We ran r²SCAN on intermetallic Ni2Pd5 (space group C2/m) and found that its mean distance from the Ni site to its 12 nearest neighbours is 2.683 Å. We ran r²SCAN on intermetallic Zr3Ti2VNi2 (space group C2) and found that its mean distance from the Ni site to its 12 nearest neighbours is 2.861 Å. We ran PBEsol on intermetallic Fe3CoNi4 (space group C2/m) and found that its mean distance from the Ni site to its 12 nearest neighbours is 2.472 Å. When intermetallic Ag7Ni (space group C2/m) is calculated with r²SCAN, the mean distance from the Ni site to its 12 nearest neighbours is 2.780 Å.